DFT results

| Crystal | Space group | Case | Method | Remark | Result |
|---|---|---|---|---|---|
| IrV3O9 | C2/c | W on V's site, site 8f at 0.12 0.1 0.18 | r2SCAN with HSE06 band edges | further charges may be stable | emission width at 300 K (hole capture at charge 0) 0.33 eV |
| AlAs0.923N0.077 | F-43m | random alloy | DFT (r2SCAN) | - | volume 21.6 Å³ per atom |